Simulation summary

1. MgYNiCu [#216], (110) facet, t_film = 6.9 Å: r²SCAN+rVV10 electronic DOS in a window of about ±0.2 eV centered on the Fermi energy 0.677 states/eV per atom
2. Hf3NbS8 [#164], P-for-S substitution (PS) (site 3 of 4), 1 of 24 replaced: HSE06+D3(BJ) substitutional energy 3.32 eV
3. MgRh2Al [#123], Cd-for-Mg substitution (CdMg), 1 of 8 replaced: PET-MAD-S 1.6 (machine-learned potential) substitutional energy 0.83 eV
4. TiCoNi2 [#123], Al-for-Co substitution (AlCo), 1 of 8 replaced: r²SCAN electronic DOS in a window of about ±0.4 eV centered on the Fermi energy 0.445 states/eV per atom, spin polarization ratio near the Fermi energy -55.59 %, total magnetic moment per cell 2.848 μ_B, maximum local spin moment 0.919 μ_B
5. MgZn2SeTe2 [#156], neutral interstitial Zn (Zn_i), pure-element reservoirs, 24-atom supercell: optPBE-vdW (remark: doubtful: it includes the strain energy of another functional's geometry) ΔE_f 2.10 eV
6. Cs4Cl3Br [I4/mmm], (100) surface, 3.5 Å film: MACE-MPA-0 (machine-learned potential) surface energy 0.12 J m-2
7. Co2Ga2Ge [#164], (10-10) facet, t_film = 6.8 Å: WC (remark: doubtful: it includes the strain energy of another functional's geometry) surface energy 1.92 J m-2
8. RhPdZnAl [#99]: r²SCAN a-axis length 3.021 Å, c-axis lattice parameter 5.959 Å
9. Ti4SnN2O [#187], (11-20) facet, t_film = 4.6 Å: LDA (remark: doubtful: it includes the strain energy of another functional's geometry) surface energy 2.25 J m-2
10. GaS [R-3m], Mo substituting for Ga, 1 in 14: r²SCAN+D3(BJ)-ATM total magnetic moment per cell 1 μ_B, maximum local spin moment 0.679 μ_B
11. ordered CoGe0.2Si0.8 [#83], (110) facet, t_film = 9.1 Å: r²SCAN surface energy 1.34 J m-2
12. RuPt12Pd3 [#123]: MS0 electronic DOS in a window of about ±0.4 eV centered on the Fermi energy 1.429 states/eV per atom